Crystal & Symmetry & System & Method & Remark & Result \\
\hline
MgBi$_{2}$TiO$_{6}$ & No. 148 & +3% biaxial strain in the (0001) plane & SevenNet-0+D3(BJ) (machine-learned potential) & - & E$_{strained}$ − E$_{unstrained}$ 17.07 meV per atom; average in-plane stress (σ$_{xx}$ + σ$_{yy}$)/2 (tensile > 0) 6.975 GPa \\
ordered Sn$_{0.125}$Si$_{0.375}$Ge$_{0.5}$ & No. 38 & +1.2% uniaxial strain along [010] & MACE-MPA-0 (machine-learned potential) & - & E$_{strained}$ − E$_{unstrained}$ 0.907 meV per atom; tension-positive uniaxial stress 1.022 GPa \\
SiC (silicon carbide) & No. 8 & +1.6% uniaxial strain along [010] & Tersoff (force field) & doubtful: it relaxed to a cell whose proportions differ from the given one's by over 8% & E$_{strained}$ − E$_{unstrained}$ 2.179 meV per atom; tension-positive uniaxial stress 3.882 GPa \\
NbMoS$_{4}$ & No. 187 & +3% biaxial strain in the (0001) plane & WC & doubtful: it includes the strain energy of another functional's geometry & E$_{strained}$ − E$_{unstrained}$ 24.83 meV per atom \\
Zn3SeTe2 & I-4m2 & -1.2% uniaxial strain along [001] & SevenNet-l3i5 (machine-learned potential) & - & E$_{strained}$ − E$_{unstrained}$ 0.371 meV per atom; tension-positive uniaxial stress -0.356 GPa \\
brookite titanium dioxide & No. 61 & -3% uniaxial strain along [001] & PET-OMAD-S (machine-learned potential) & - & E$_{strained}$ − E$_{unstrained}$ 5.938 meV per atom; tension-positive uniaxial stress -5.940 GPa \\
Ga$_{2}$AlAsSb$_{2}$ & No. 156 & +0.5% biaxial strain in the (0001) plane & WC & - & E$_{strained}$ − E$_{unstrained}$ 0.507 meV per atom; average in-plane stress (σ$_{xx}$ + σ$_{yy}$)/2 (tensile > 0) 0.605 GPa \\
ordered SnPtS$_{3.5}$Se$_{0.5}$ & No. 8 & +1.5% uniaxial strain along [100] & SevenNet-l3i5+D3(BJ) (machine-learned potential) & - & E$_{strained}$ − E$_{unstrained}$ 0.403 meV per atom; tension-positive uniaxial stress 0.385 GPa \\
spinel nickel chromite & No. 227 & +1.5% biaxial strain in the (001) plane & MACE-MPA-0 (machine-learned potential) & - & E$_{strained}$ − E$_{unstrained}$ 4.244 meV per atom; average in-plane stress (σ$_{xx}$ + σ$_{yy}$)/2 (tensile > 0) 4.244 GPa \\
3R-molybdenum diselenide & - & -0.5% biaxial strain in the (0001) plane & DFT-LDA & - & E$_{strained}$ − E$_{unstrained}$ 0.703 meV per atom; average in-plane stress (σ$_{xx}$ + σ$_{yy}$)/2 (tensile > 0) -1.147 GPa \\
CrCl$_{2}$ (chromium(II) chloride) & No. 34 & -0.8% biaxial strain in the (001) plane & SevenNet-0 (machine-learned potential) & - & E$_{strained}$ − E$_{unstrained}$ 0.392 meV per atom; average in-plane stress (σ$_{xx}$ + σ$_{yy}$)/2 (tensile > 0) -0.310 GPa \\
ordered Al$_{1.5}$Ga$_{0.5}$O$_{3}$ & No. 8 & +3% biaxial strain in the (010) plane & PET-OMAD-S (machine-learned potential) & - & E$_{strained}$ − E$_{unstrained}$ 21.51 meV per atom; average in-plane stress (σ$_{xx}$ + σ$_{yy}$)/2 (tensile > 0) 11.18 GPa \\
ordered Ge$_{0.75}$Si$_{0.25}$ & No. 160 & +2.4% biaxial strain in the (11-20) plane & Tersoff (force field) & - & E$_{strained}$ − E$_{unstrained}$ 13.76 meV per atom; average in-plane stress (σ$_{xx}$ + σ$_{yy}$)/2 (tensile > 0) 4.014 GPa \\
ordered ZnS$_{0.5}$Se$_{0.5}$ & No. 156 & -0.5% biaxial strain in the (0001) plane & PET-OMAD-S (machine-learned potential) & - & E$_{strained}$ − E$_{unstrained}$ 0.468 meV per atom; average in-plane stress (σ$_{xx}$ + σ$_{yy}$)/2 (tensile > 0) -0.731 GPa \\
ordered Sn$_{1.5}$Ge$_{1.5}$N$_{4}$ & No. 6 & +1% biaxial strain in the (001) plane & PET-MAD-S 1.6 (machine-learned potential) & - & E$_{strained}$ − E$_{unstrained}$ 1.811 meV per atom; average in-plane stress (σ$_{xx}$ + σ$_{yy}$)/2 (tensile > 0) 2.039 GPa \\
ZrTiH4 & C2/m & -3% biaxial strain in the (001) plane & WC & doubtful: it includes the strain energy of another functional's geometry & E$_{strained}$ − E$_{unstrained}$ 1.543 meV per atom \\
Na5LiF6 & C2/m & -1.5% uniaxial strain along [100] & GGA-PBE & - & E$_{strained}$ − E$_{unstrained}$ 0.803 meV per atom; tension-positive uniaxial stress -1.128 GPa \\
HfTi3O8 & Cm & +3.6% biaxial strain in the (001) plane, other dimensions held & MACE-MPA-0 (machine-learned potential) & doubtful & E$_{strained}$ − E$_{unstrained}$ 33.73 meV per atom; average in-plane stress (σ$_{xx}$ + σ$_{yy}$)/2 (tensile > 0) 10.20 GPa \\
alpha-cristobalite SiO2 & P43212 & +2.25% shear strain between [001] and [100] & PET-MAD-S 1.6 (machine-learned potential) & - & E$_{strained}$ − E$_{unstrained}$ 1.611 meV per atom; τ 1.589 GPa \\
MgZnW2O8 & P2 & +2.4% uniaxial strain along [001] & PET-OMAD-S+D3(BJ) (machine-learned potential) & - & E$_{strained}$ − E$_{unstrained}$ 3.918 meV per atom; tension-positive uniaxial stress 4.895 GPa \\
In4GaAlN6 & Cm & +2% uniaxial strain along [001] & revPBE & - & E$_{strained}$ − E$_{unstrained}$ 2.952 meV per atom; tension-positive uniaxial stress 3.246 GPa \\
zinc-blende GaSb & F-43m & -1.5% uniaxial strain along [111] & DFT-LDA & - & E$_{strained}$ − E$_{unstrained}$ 2.119 meV per atom; tension-positive uniaxial stress -1.530 GPa \\
Pb$_{6}$O & No. 163 & -3% biaxial strain in the (0001) plane, other dimensions held & GGA-PBEsol & doubtful & E$_{strained}$ − E$_{unstrained}$ 19.17 meV per atom \\
ordered In$_{0.2}$Ga$_{0.8}$As & No. 160 & -1.6% uniaxial strain along [1-100] & PET-OMat-S (machine-learned potential) & - & E$_{strained}$ − E$_{unstrained}$ 1.680 meV per atom; tension-positive uniaxial stress -1.359 GPa \\